{"formula": "Mn2CoSn", "sg": "F-43m", "case": "-2.4% uniaxial strain along [111]", "xc": "DFT-PBEsol", "remark": "doubtful", "cell volume per atom [Å^3/atom]": 12.8}
{"formula": "InGa2P2As", "sg": "I-4m2", "xc": "BEEF-vdW", "vt (polycrystal) [km/s]": 2.934, "Debye temperature from elastic wave velocities [K]": 336.6}
{"formula": "In3BP4", "sg": "P-4m2", "case": "on the lattice of Ga3BP4", "xc": "DFT (r2SCAN)", "mean distance to the closest neighbouring atom [Å]": 2.232, "⟨dNN⟩ (In site, 4-fold coordination) [Å]": 2.360}
{"formula": "rhombohedral Zr₂VW", "sg": "#166", "xc": "HISS", "near-Fermi-level density of states (DOS, window half-width ≈ 0.4 eV) [states/eV per atom]": 0.645, "spin polarisation of the electronic states near the Fermi level [%]": -41.08, "largest single-site spin moment (m_max) [μB]": 2.754}
{"formula": "trigonal ordered Mg₀.₇₅Zn₀.₂₅O", "sg": "#156", "xc": "PBEsol on HSE06 bands with spin–orbit coupling", "orientation-averaged electron mobility at 300 K [cm² V⁻¹ s⁻¹]": 187.7, "basal-plane electron mobility at 300 K [cm² V⁻¹ s⁻¹]": 208.3, "c-axis electron mobility μn (300 K) [cm² V⁻¹ s⁻¹]": 146.5}
{"formula": "orthorhombic Ca₂Cd₂SiGe", "sg": "#74", "xc": "DFT-PBEsol", "cell volume per atom [Å^3/atom]": 22.7}
{"formula": "orthorhombic BaSrNi₂Ru₂Ge₄", "sg": "#21", "xc": "DFT (r2SCAN)", "ΔEf [eV per atom]": -0.52}
{"formula": "trigonal NaIrTe₂", "sg": "#164", "xc": "DFT-PBEsol", "Debye temperature from elastic wave velocities [K]": 212.4}